Calculated properties

At the HSE06 level, HfInCsF6 (P3m1) shows a total magnetic moment per atom of 0.00 Bohr magnetons per atom.
According to PBE, Sn4AgCs5 (I-4m2) has a formation enthalpy of -0.14 eV per atom.
According to PBE, NaGdO2 (R-3m) has a largest atomic magnetic moment of 6.79 μB, a net magnetization of 0.00 T and an energy of the lowest non-ferromagnetic order relative to the ferromagnetic state of -9 meV per magnetic atom.
At the PBE level, Tl2MgF4 (I4/mmm) shows a total magnetic moment per atom of 0.00 Bohr magnetons per atom.
According to r²SCAN, RuOsTe4 (P2/m) has an average volume per atom of 23.1 Å^3/atom.
According to r²SCANh, CsSb3O4Cl2 (P1) has a calculated band gap of 4.70 eV.
At the r²SCAN+rVV10 level, SmAsS (Pnma) shows a bulk modulus K of 89 GPa.
According to r²SCAN, AlCaLiN2 (P21/c) has a calculated band gap of 3.27 eV.